Calculated properties

1. C9H7NO4Zn (space group C2/c), N vacancy: HSE (1+/0) charge transition level above the VBM 0.71 eV, (1+/0) charge transition level below the CBM 3.98 eV, (0/1-) charge transition level above the VBM 3.13 eV, (0/1-) charge transition level below the CBM 1.56 eV
2. rhombohedral MgZnSeS (space group R3m, No. 160), Zn vacancy (V_Zn): r2SCAN with HSE06 band edges (remark: further charges may be stable) number of unpaired spins in charge state +2 0.00, number of unpaired spins in charge state -1 1, number of unpaired spins in charge state -2 0.00
3. zinc-blende cadmium(II) telluride, P-vacancy pair (P_Te–V_Cd): HSE (remark: the host may rearrange around P_Te–v_Cd(+1); P_Te–v_Cd can rearrange into a lower defect) metastable (2+/1+) charge transition level above the VBM 0.25 eV, metastable (2+/1+) charge transition level below the CBM 1.27 eV
4. CdZnSe2 (space group I-42d), Al on Zn's site: r2SCAN+rVV10 with HSE06 band edges (1+/0) charge transition level above the VBM 1.88 eV, (1+/0) charge transition level below the CBM 0.02 eV
5. orthorhombic GdY7O12 (space group I212121, No. 24), neutral O vacancy (V_O), 8d site (0.13, 0.1, 0.14), O-rich conditions: r²SCAN E_f (unrelaxed) 7.08 eV, total magnetic moment change ΔM 0.0 μ_B
6. triclinic Y2Cu(SO4)2(TeO3)2 (space group P-1, No. 2): r²SCAN calculated Eg 1.7 eV
7. Al5C3N (space group P63mc), C on N's site: HSE (0/1-) charge transition level above the VBM 0.16 eV, (0/1-) charge transition level below the CBM 1.47 eV
8. Ti2Mo2Ru (space group I4/mmm), (110) surface, ending in Ti2Mo2Ru over Ti2Mo2Ru: r²SCAN mean of the two principal surface stresses (tension positive) 2.5 N/m
9. orthorhombic BaSi2 (space group Pnma), (100) surface, ending in Ba over Si: r²SCAN outward displacement of the outermost Ba atoms relative to the slab centre -0.20 angstrom
10. HfS1.5Se1.5 (space group P21/m, No. 11), chemically disordered alloy: HSE calculated Eg 1.6 eV
11. Al2SbP (space group I-42d), (101) surface, ending in half a plane of Al over Sb: r2SCAN+rVV10 calculated forbidden gap width at the crystal surface 1.00 eV
12. ferroelectric orthorhombic hafnium(IV) oxide, F-O pair (F_O–O_i): r²SCAN (remark: F_O–O_i(-1) has rearranged away from the named sites) association energy for F_O^1+ + O_i^2- ⇌ (F_O-O_i)^1- (positive if bound) 1.07 eV
13. rhombohedral perovskite cesium tribromogermanate, (11-20) face, top layer Br, then CsGeBr: r2SCAN+rVV10 surface formation energy 0.2 J m-2
14. monoclinic C16H10N4O8Zn2 (space group P21/c, No. 14), (10-1) face, top layer 2 O (out of H2O4), then half a layer of C, H2O2 (out of H2O4) and CN, from the bulk band edges: HSE ionization energy 6.7 eV
15. tetragonal erbium digermanate, F at the O position (F_O), Wyckoff position 8b at (0.03, 0.08, 0.87): HSE (remark: 4f levels left out) (1+/1-) charge transition level above the VBM 4.22 eV, (1+/1-) charge transition level below the CBM 1.56 eV
16. monoclinic silicon ditelluride (space group P21/c, No. 14): r2SCAN+rVV10 cell volume per atom 34 A^3/atom
17. cubic ordered AlSb0.75As0.25 (space group P-43m, No. 215), Dy at the Al position (Dy_Al), optimal growth conditions for forming the defect: r2SCAN+rVV10 with HSE06 band edges formation energy at the VBM for charge state +2 3.08 eV, formation energy at the VBM for charge state +1 2.44 eV, formation energy at the VBM for charge state 0 2.15 eV, formation energy at the VBM for charge state -1 4.09 eV
18. triclinic cupric tungstate: r²SCAN cohesion energy calculated with SO coupling 5.60 eV/atom
19. LaMg2NbN4 (space group Pmn21), (110) surface, ending in La over N, from the bulk band edges: HSE electron affinity χ 0.2 eV
20. CaCo0.5Ni1.5Ge2 (space group I4/mmm, No. 139), chemically disordered alloy: r²SCAN mean absolute spin magnetic moment within Co atomic spheres 1.11 μ_B, mean absolute spin magnetic moment within Ni atomic spheres 0.15 μ_B
21. hexagonal cesium lead fluorocarbonate (space group P-6m2, No. 187), (10-11) face, top layer F, then Pb, from the bulk band edges: HSE ionization energy 7.0 eV
22. monoclinic CrCo3P4 (space group Pm, No. 6), (10-1) face, top layer P, then CrCoP and, on the other side, top layer P, then P and 2 Co: r²SCAN mean specific surface energy 1.44 J m-2, directionally averaged mean tensile surface stress f 2.5 N/m
23. Al2SeS2 (space group I41md), (110) surface, ending in Al over half a plane of S and Se, from the bulk band edges: HSE ionization energy 6.5 eV
24. Ti2Ir2BiAs (space group Pm), C on As's site, site 1a at 0.99 0 0.51, in the growth that favours it most: r2SCAN with HSE06 band edges (remark: further charges may be stable) ΔHf (EF = E_VBM + Eg/2) 4.98 eV
25. Pb0.25Cd0.75S (space group P63mc, No. 186), chemically disordered alloy: r2SCAN+rVV10 (remark: The cell didn't keep the structure that is given, since its atoms moved up to 1.5 Å from their sites, so its values are those of a distorted form) E_mix 38.3 meV per atom, ΔH_mix/[x(1 − x)] 0.409 eV per shared site, crystallographic density Dx 5.29 g cm⁻³, excess volume relative to Vegard's law -1.4 %
26. BN (space group F-43m), C on B's site next to O on N's site: HSE (remark: C_B–O_N(-3) has rearranged away from the named sites; some electrons of C_B–O_N(-3) may be the host's own) metastable (2-/3-) charge transition level above the VBM 5.71 eV, metastable (2-/3-) charge transition level below the CBM 0.09 eV
27. CaF2 (space group Fm-3m), Ca vacancy: PBE0 (remark: the host may rearrange around v_Ca(0)) (0/1-) charge transition level above the VBM 2.04 eV
28. rhombohedral SrSn3 (space group R-3m, No. 166), isolated Al impurity: r²SCAN (remark: it replaces Sn) solution energy at the solubility limit 0.51 eV, ΔV on adding the solute -7.3 Å³ per solute atom
29. monoclinic K3Al2As3 (space group P21/m, No. 11), As vacancy (V_As), Wyck. 2e, frac. coords 0.67 0.25 0.26, defect's lowest-energy growth limit: r2SCAN+rVV10 with HSE06 band edges formation energy at the VBM for charge state +3 0.09 eV, formation energy at the VBM for charge state +1 -0.14 eV, formation energy at the VBM for charge state 0 1.39 eV, formation energy at the VBM for charge state -1 3.04 eV, formation energy at the VBM for charge state -2 5.13 eV, formation energy at the VBM for charge state -3 7.49 eV
30. Ruddlesden-Popper Ba2ZrO4, (101) face, top layer half a layer of O, then Ba: r²SCAN calculated forbidden gap width at the crystal surface 3.62 eV
31. ZnAu2F8 (space group P21/c), neutral Zn vacancy, Zn-rich: r²SCAN E_f (unrelaxed) 8.75 eV, total magnetic moment change ΔM 2 μ_B
32. Si2(CN2)N2 (space group Aea2), B on C's site: r2SCAN with HSE06 band edges (remark: further charges may be stable) number of unpaired spins in charge state 0 1, number of unpaired spins in charge state -1 0.00